{"compound": "LiZn2AlO4", "space_group": "Pmn21, No. 31", "system": "(110) surface plane", "method": "DFT (r2SCAN)", "surface energy σ [J m⁻²]": 1.02}